First-principles data

NiAuSn intermetallic (I4/mmm) was studied in PBEsol, where its volume equals 17.0 Å³/atom.

HgZn3Te3S (Cm) was studied in Stillinger-Weber (force field), where its volume equals 27.3 Å³/atom.

Within r2SCAN, SbInS3 (R3c) is found to have a volume of 25.5 Å³/atom.

LiSr2AgO4 (P4/mmm) (+1.5% uniaxial strain along [001]) was studied in TASK, where its calculated E_gap equals 1.45 eV.

HfZrTi2Ni4Ge4 (Pm) (under +1.12% shear between [010] and [001]) was studied in HSE06, where its calculated E_gap equals 0.76 eV.

Ga4NP3 (Pmm2) was studied in PBEsol+D3(BJ)+SOC, where its density of electronic states g(E) within roughly 0.2 eV on either side of the Fermi level equals 0.015 states/eV per atom.

Within r2SCAN, the magnesium calcium sulfide MgCaS2 (R-3m) is found to have a ρ of 2.634 g/cm^3, a mean NN distance of 2.690 angstrom, a lattice parameter a of 3.855 angstrom, a unit-cell parameter c of 18.88 angstrom and a mean distance between the magnesium site and the 6 closest atoms of 2.652 angstrom.

LaYCo (Immm) (at 6 GPa) was studied in r2SCAN (remark: without LO-TO splitting), where its maximum zone-center phonon frequency (no LO-TO splitting) equals 202 cm^-1.

Within LDA, NiAlPSe (R3m) is found to have a ΔH_f of -0.36 eV atom⁻¹.

Within HSE06, chalcopyrite CuGaSe2 is found to have a calculated E_gap of 1.38 eV. As measured, CuGaSe2 (I-42d) has a band gap of 1.63 eV.

Within HSE06, Zn4SSe2Te (Pmm2) is found to have a ΔH_f of -0.80 eV atom⁻¹.

Ba2RhPd intermetallic (R3m) (uniaxially strained by +0.75% along [1-100]) was studied in PET-OMAD-S (machine-learned potential), where its lowest q = 0 optical phonon frequency ν_opt (minus sign if imaginary) equals 46.74 cm^-1.